Simulation summary

Task: estimate the r2SCAN+rVV10 result for InSbS4 (P2/m).
Answer: phonon cutoff frequency 358 cm^-1, ω_LO,max at Γ 353 cm^-1, centroid of the phonon DOS 206 cm^-1, T_D derived from the average phonon frequency 396 K, maximum phonon gap width Δω_max 0 cm^-1 and vibrational zero-point energy 38.4 meV per atom